Calculated properties

r2SCAN+rVV10 run on bis(1-dimethylamino-2-propoxo)copper adsorbed on bare Cu(111), non-dissociative adsorption, θ = 0.67 nm⁻² (remark: partly dissociated, with a bond stretched by over 18%) finished: shortest bond from adsorbed Cu to substrate Cu = 2.47 angstrom, shortest adsorbate–surface N–Cu distance = 2.27 angstrom, shortest adsorbate–surface O–Cu distance = 1.98 angstrom, largest change in Cu–N bond distance upon adsorption = 1.769 angstrom, largest change in C–O bond distance upon adsorption = 0.031 angstrom, largest change in Cu–O bond distance upon adsorption = 0.013 angstrom
rev-vdW-DF2 run on Cu(CH3N(CH3)CH2CH(CH2)O)(dmap) adsorbed on Al-terminated θ-CuAl2(001), dmap: 1-dimethylamino-2-propoxide (remark: a bond is so stretched that an adsorbate may be little more than its pieces) finished: d_min(Cu_ads-Cu_surf) = 2.46 angstrom, shortest Cu-Al distance (adsorbate Cu, surface Al) = 2.54 angstrom, shortest C-Al distance (adsorbate C, surface Al) = 2.03 angstrom, shortest O-Al distance (adsorbate O, surface Al) = 1.79 angstrom, shortest N-Al distance (adsorbate N, surface Al) = 2.30 angstrom, max. C-C bond length (adsorbate) = 1.54 angstrom